formula, symmetry, method, calculated band gap [eV]
monoclinic CoCrZrO5, P21/c, r2SCAN+U, 1.4